Computed values

crystal	space group	case	theory	remark	result	measured
h-BaTiO<sub>3</sub>	-	uniaxial [1-100] strain of -1%	DFT-r2SCAN	-	strain energy E<sub>s</sub> 0.999 meV per atom; stress along the uniaxial loading direction (positive for tension) -2.435 GPa	-
rhombohedral Bi<sub>2</sub>Sb<sub>2</sub>Se<sub>3</sub>STe<sub>2</sub>	R3m	-	PET-OMAD-S+D3(BJ) (machine-learned potential)	-	atomic volume 26.8 A^3/atom	-
NaLiZnS2	I-4m2	-	PET-OMat-S (machine-learned potential)	-	atomic volume 19.1 A^3/atom	-
tetragonal Li<sub>3</sub>PS<sub>2</sub>Se<sub>2</sub>	P-42m	Cmm2 configuration, 57% heteroatomic pairs	PET-OMAD-S (machine-learned potential)	-	bulk modulus B 32 GPa	-
Zr<sub>2</sub>CSn MAX phase	P6<sub>3</sub>/mmc	ε<sub>biax</sub> = +0.75% in the (0001) plane	DFT-PBEsol	-	D(E) averaged from about 0.2 eV below to about 0.2 eV above E<sub>F</sub> 0.390 states/eV per atom; strain energy E<sub>s</sub> 1.334 meV per atom; mean in-plane stress σ<sub>∥</sub> (positive = tensile) 1.798 GPa	-
pyrite-type RuS2	Pa-3	started as P1	B3LYP	-	computed electronic band gap 2.20 eV	band gap = 1.4 eV
hexagonal silver manganese oxide AgMnO<sub>2</sub>	P6<sub>3</sub>/mmc	-	MACE-MPA-0 (machine-learned potential)	not the ground state	atomic volume 13.1 A^3/atom	-
tetragonal lithium tantalum oxide LiTaO<sub>3</sub>	P4/mbm	-	optB88-vdW	-	computed electronic band gap 2.41 eV	LiTaO3 (R3c): band gap = 4.7 eV
cubic Pb<sub>2</sub>AsTaO<sub>6</sub>	Fm-3m	-	DFT-PBE	-	density ρ 9.035 g/cm³; mean nearest-neighbour (NN) spacing 2.195 Å; lattice parameter along the a axis 8.259 Å; avg. NN distance at the As site (6 neighbors) 2.133 Å	-
tetragonal ordered AlP<sub>0.25</sub>As<sub>0.75</sub>	I-42m	-	PBE0	-	computed electronic band gap 2.85 eV	-
hexagonal gallium aluminum nitride GaAl<sub>2</sub>N<sub>3</sub>	P6<sub>3</sub>mc	-	DFT-PBEsol	-	static dielectric constant κ 9.2	-
tetragonal tungsten oxide WO<sub>3</sub>	P-42<sub>1</sub>m	(001) plane strained biaxially by +2%, remaining dimensions unchanged	PET-OMat-S (machine-learned potential)	doubtful	strain energy E<sub>s</sub> 15.12 meV per atom; mean in-plane stress σ<sub>∥</sub> (positive = tensile) 7.188 GPa	-
monoclinic CrTiCN	Cm	(001) plane strained biaxially by +1.5%, remaining dimensions unchanged	DFT-PBEsol	-	D(E) averaged from about 0.4 eV below to about 0.4 eV above E<sub>F</sub> 0.376 states/eV per atom; largest single-site spin moment (m<sub>max</sub>) 1.823 μ_B; strain energy E<sub>s</sub> 8.271 meV per atom; mean in-plane stress σ<sub>∥</sub> (positive = tensile) 9.774 GPa	-
rhombohedral scandium indium gallium oxide ScIn<sub>2</sub>GaO<sub>6</sub>	R3	-	DFT-PBEsol	-	electron effective mass 0.27 m_0	-
trigonal Sn<sub>3</sub>S<sub>5</sub>Se	P3m1	-	PET-OMat-S+D3(BJ) (machine-learned potential)	without LO-TO splitting	ω<sub>max</sub>(Γ) 350 cm-1	-
trigonal PbSiGe<sub>2</sub>	P3m1	-	DFT-PBE	-	formation energy per atom 0.26 eV/atom	-
orthorhombic tungsten molybdenum silicide W<sub>2</sub>MoSi<sub>6</sub>	C222	(001) plane strained biaxially by +1%, remaining dimensions unchanged	DFT-PBEsol	-	frequency of the lowest Γ-point optical mode (negative values denote imaginary frequencies) 153.7 cm-1	-
ZrAsBr	-	sheet, +4% biaxial strain in its plane	DFT-HSE06	doubtful	IP 6.86 eV	-
monoclinic Al<sub>2</sub>B<sub>3</sub>N<sub>5</sub>	Cm	ε<sub>biax</sub> = -4.5% in the (001) plane	PET-OMat-S (machine-learned potential)	-	atomic volume 8.2 A^3/atom	-
monoclinic ordered Ge<sub>0.5</sub>Si<sub>0.5</sub>O<sub>2</sub>	C2	-	PBE+U	-	electron effective mass 0.78 m_0	-
monoclinic lutetium gallium oxide LuGa<sub>3</sub>O<sub>6</sub>	Cm	ε<sub>biax</sub> = -1.2% in the (010) plane	DFT-PBE	-	strain energy E<sub>s</sub> 3.249 meV per atom; mean in-plane stress σ<sub>∥</sub> (positive = tensile) -3.383 GPa	-
L12 Ni<sub>3</sub>Ge	Pm-3m	-	DFT-PBE	-	formation energy per atom -0.30 eV/atom	formation enthalpy = -117 kJ/mol
Mg3Hg5Se2Te6	R3m	-	PET-OMat-S (machine-learned potential)	without LO-TO splitting	ω<sub>max</sub>(Γ) 254 cm-1	-
Sr₂LaRuO₆	R-3	+3% biaxial strain in (11-20), no Poisson relaxation	vdW-DF	doubtful	directionally averaged hole effective mass (harmonic mean) 3.442 m_0	-